DFT results

Calculations on a C atom (in C7H15N2, which has no bond to the surface; bonded to N and 2 C; one of 2 alike) of reacted N,N'-dimethyl-2,4-pentanediimine (enamine) (turned into C7H15N2 (with H from the slab, with no bond to the surface)) on (101) surface of α-cristobalite SiO₂ with a single-silanol density of 4.9 nm⁻² (surface coverage 0.61 nm⁻²) with HSE06 ΔSCF on r²SCAN+rVV10 geometries (remark: not checked against measurements; other products may be lower) yield a core-level C 1s binding-energy shift (relative to C bonded to N and 2 C in gaseous Hnacnac, a mean over 2 such atoms) of 1.47 eV. Calculations on CH3CH adsorbed on Hf/N-terminated HfN(100) with rev-vdW-DF2 yield a net Bader charge on the adsorbate of -0.99 e, a work function change on adsorption (one adsorbate per 1.03 nm²) of 0.41 eV and a highest harmonic wavenumber of the adsorbate of 2888 cm-1. With harmonic transition-state theory on optB88-vdW//rev-vdW-DF2, we obtain for SiCl₄* dissociation to SiCl₃* + Cl* on the (111) face of Si-terminated CoSi₂ carrying 3.4 acetylacetonate per nm² (1.49 nm² cell, acac: acetylacetonate) (remark: the same calculation in rev-vdW-DF2 missed its lab check on clean surfaces' barriers; the layer has a lower arrangement that the search missed; the barrier may be too high, as the path starts above the reactants' lowest state; the surface itself rearranges; counts from the reactant's rearranged layer; the top may be too high, as its layer is in a higher form than the reactant's; the barrier may be too low, as DFT didn't follow the whole path; may be too fast, as any rise to the separated fragments isn't counted) a log10 of the reaction probability per collision from the gas (300 °C, if the layer doesn't block it) of -3.5. Calculations on MoO₂Cl₂ on fluorinated bixbyite In₂O₃(111) (10.1 F/nm²) (molecularly adsorbed at 0.56 per nm²) with r²SCAN+rVV10 (remark: not checked against measurements; one of several forms of this termination; at best metastable, as a reacted form is lower in r2SCAN+rVV10) yield an adsorption energy (negative if bound) of -1.68 eV. Calculations on a Ga atom (bonded to 4 O; to 5 O without the defect; 2.31 Å from the defect) at an O vacancy (charge +2; the missing O was bonded to 3 In and 1 Ga; nearest metals Ga at 2.3 Å, In at 2.6 Å, In at 2.6 Å, In at 2.6 Å and Zn at 2.7 Å) in amorphous mixed oxide of indium, gallium and zinc in the atomic proportions 4:1:1 with HSE06 on r²SCAN geometries (remark: such values missed their lab check; a learned potential made the glass) yield a quadrupole coupling C_Q of ⁷¹Ga of 18.9 MHz. With RPBE on r²SCAN geometries, we obtain for one impact of a neutral 75 eV Ar atom on fluorinated monoclinic HfO2(-111), with 18.3 F per nm² (incident along the normal, aimed at a point 0.1 Å from the highest Hf atom, on a line that passes 0.54 Å from F 1.8 Å above the top and 0.10 Å from Hf at the top, slab at 0 K, at the moment of the greatest force on the projectile) (remark: not checked against measurements; one trajectory, not a mean) a potential energy (relative to the slab at rest and the projectile far away) of 22.68 eV. Calculations on a V_O–S pair near the orthorhombic Hf₀.₅Zr₀.₅O₂(100)/amorphous SiO₂ heterointerface (located 0.3 Å inside the orthorhombic Hf₀.₅Zr₀.₅O₂ layer from interface 1) with HSE06 (remark: one site in one model; the passivant doesn't stay bonded at the defect; includes a wider rearrangement of the stack; its depth differs with its charge; this method missed its lab check) yield a transition level above valence band of orthorhombic Hf0.5Zr0.5O2 (+6/+5) of 1.02 eV. Calculations on the band of the symmetric Si-Cl stretch of Cl bonded to Si (mixed with the Si-Si stretch of SiH bonded to two Cl and Si; one mode per cell) at the reacting site after the step SiH2Cl2(g) → SiHCl2* + H* (at an adatom and the nearest rest atom (bare Si and bare Si)) on clean silicon (111)-2×2 with adatoms (cell area 1.5 nm²) with r²SCAN+rVV10 (remark: not checked against measurements; the product may have lower forms) yield an infrared intensity (per cell, field normal to the surface) of 13 km/mol. With r²SCAN+rVV10, we obtain for P42/nmc-phase Hf₀.₅Zr₀.₅O₂ whose cation sites are 6.25% Sc and whose anion sites are 3.12% H (zero pressure, one Hf₁₅Zr₁₅Sc₂O₆₂H₂ SQS) an effective coordination number of O of 3.4, a mean bond length of O of 2.145 Å, an effective coordination number of H of 2.5 and a mean bond length of H of 2.098 Å. With r²SCAN, we obtain for Si at the Ge position (SiGe) in alpha-quartz GeO₂ [No. 152] (charge 0, C2 symmetry, local vibrational mode: the 8th highest of 10, in a phonon gap) a share of the mode's kinetic energy (on a nearby Ge, the lower in share of 2 such) of 0.03. Calculations on Mn_3 supported on β-Si₃N₄ (101̄0) with 4.5 NH₂ per nm² and 4.5 NH per nm² (unreacted with the surface) with rev-vdW-DF2 (remark: the same calculation in r2SCAN+rVV10 missed its lab check; may include a change of the surface itself; its magnetic state differs between methods) yield an energy of the heaped or upright form less the flat-lying form of -0.03 eV. With HSE06-D3(BJ)//r²SCAN+rVV10 with a ωB97M-V cluster correction, we obtain for the reaction GeH2* → Ge* + H2(g) (elimination from an adsorbed fragment; the group's H leaves with one of its own H atoms) bridging the two atoms of one dimer (Ge and Ge) on hydrogen-passivated (2×1) reconstruction of the germanium (001) surface, outside the reaction site (2.56 nm² surface cell) (remark: not checked against measurements; the surface rearranged as it relaxed) a reaction energy (to the separated products) of 0.72 eV, a reaction energy (to the adsorbed products, before desorption) of 0.68 eV and a desorption energy of the gaseous product of 0.04 eV. Calculations on Al(CH₃CH(CH₂)CH₃)Cl* → Al(CH₃CH(CH₂)CH₃)* + Cl* on the Al/Ru-terminated RuAl(110) surface with RPBE//rev-vdW-DF2 yield an activation barrier from the adsorbed reactant of 0.04 eV. With r²SCAN-D4//ωB97X-D3(BJ), we obtain for the product complex of the gas-phase protolysis ScCp3 + CH3OH → Sc(CH3O)Cp2 + CpH (total electron spin 0) (remark: not checked against measurements) an enthalpy at 298 K relative to the separated reactants of -85.8 kJ/mol. With PBEsol on r²SCAN+rVV10 geometries, we obtain for the 6-cation-layer unsupported (101) slab of anatase TiO₂ (space group I41/amd) (2×1, bare, 2 Sm for Ti and 1 O vacancy per cell (39 Å²), dopants in the cation layer just beneath the outermost one) (remark: the same calculation in r2SCAN+rVV10 missed its lab check) a segregation energy from the film's middle (negative if favorable) of -0.188 eV per Sm. Calculations on the gas-phase dissociative ionization e⁻ + Ti(NMe2)3(O2CH) → Ti(NMe2)3 + O2CH⁺ (rearranged) + 2 e⁻ with ωB97M-V//ωB97X-D3(BJ) (remark: not checked against measurements) yield a thermochemical threshold energy at 0 K of 12.38 eV. Calculations on γ-InSe (R3m) with P on 3.12% of the Se sites (5.3×10²⁰ cm⁻³) (bulk layered crystal, periodic array of neutral dopants, site beside 3 In (in its layer's lower half, along z), at the undoped r2SCAN+rVV10 lattice, site symmetry 3m, no spin-orbit coupling) with HSE06 on r²SCAN+rVV10 geometries (remark: not checked against measurements; another form is close in energy, and other methods may prefer it) yield a spectral weight kept by the unfolded band (at the Fermi surface) of 69 %, a share of the band on P (at the Fermi surface) of 15 % and a share of the band on the replaced atom before doping (at the Fermi surface) of 2.2 %. Calculations on interstitial Ta in alpha-Al2O3 [R-3c] (charge 0, spin 1/2, about C1 symmetry, nucleus: Al with 6 O at 1.83 to 2.05 Å, 2.96 Å from the atom with the most spin) with r²SCAN on HSE06 geometries yield a quadrupole coupling eQVzz/h of ²⁷Al of -5.41 MHz and a net spin on the atom (in its Voronoi cell) of 0.004 electrons. Calculations on the reaction Si-O + HBr → Si-Br + H-O of one molecule with one Si-O bond in amorphous SiOₓ with x = 1.75 (modelled as Si40O70) (at one 1.63 Å bond picked as typical, with the attacked Si bonded to 3 O and 1 Si, and the leaving O to 2 Si at an angle of 147° to the bond) with rev-vdW-DF2 on r²SCAN+rVV10 geometries (remark: not checked against measurements; the glass is a bond-switching model) yield an energy of the molecule beside the bond before it reacts (relative to the free gas and the empty glass) of 0.85 eV. With ωB97X-D3(BJ), we obtain for the reactant complex of the gas-phase abstraction Ni(tmeda)Cl2 + Cl → Ni(CH3N(CH3)CH2CHN(CH3)CH3)Cl2 + HCl (doublet; tmeda: tetramethylethylenediamine) (remark: spin-contaminated) a C-H distance (bond that the reaction breaks) of 1.10 Å, a C-H Mayer bond order (bond that the reaction breaks) of 0.91, a Cl-H distance (bond that the reaction forms) of 2.64 Å and a Cl-H Mayer bond order (bond that the reaction forms) of 0.03. Calculations on an O atom (bonded to 2 In and 1 Ga; 2.90 Å from the defect) at interstitial H (charge +1; as a hydroxyl; nearest metals Ga at 2.3 Å, In at 2.6 Å, In at 2.7 Å, In at 2.9 Å and In at 2.9 Å) in amorphous mixed oxide of indium, gallium and zinc in the atomic proportions 2:3:1 with r²SCAN (remark: not checked against measurements; a learned potential made the glass; without the cell's charged background, about 0.2 eV higher per unit of positive charge; with the core hole its sign may differ) yield an initial-state O 1s binding-energy shift (relative to its element's mean in the defect-free film) of -0.64 eV and an initial-state O 1s binding-energy shift (relative to the same atom without the defect) of 0.05 eV. With BEEF-vdW on rescaled rev-vdW-DF2 geometries, we obtain for Ga in place of one Ni atom 5.0 Å below the Ni/Si-terminated NiSi(010) surface (axes b < a < c) (remark: the same calculation in rev-vdW-DF2 missed its lab check on pure metals) a substitution energy (Ga taken from gaseous GaH3 minus 3/2 H2, Ni returned to ferromagnetic solid Ni) of 1.05 eV. With BEEF-vdW on rescaled rev-vdW-DF2 geometries, we obtain for a single B_Al defect 2.9 Å beneath the Al-terminated NiAl(100) surface (remark: the same calculation in rev-vdW-DF2 missed its lab check on pure metals) a segregation energy (from the like site 5.7 Å deep, negative if this site is favored) of -0.12 eV. With r²SCAN, we obtain for the P-4m2 phase of InAlP₂ in which zinc substitutes for 12.5% of the aluminum atoms (1.4×10²¹ dopants per cm³) (atomically ordered alloy, neutral dopants on a regular lattice, r2SCAN cell of the dopant-free crystal) (remark: not checked against measurements) a change from spin-orbit coupling in the Fermi level's depth in the band (undoped host with as many holes in rigid bands) of 0.026 eV.